compound & symmetry & system & method & remark & E_f [eV/atom] \\
\hline
monoclinic HfNbS4 & P2/m, monoclinic & nanosheet, 1-layer slab & PET-OMAD-S (machine-learned potential) & doubtful: it includes the strain energy of another functional's geometry & -1.29 \\
TaVMoO8 & - & sheet & r2SCAN+D3(BJ) & - & -2.31 \\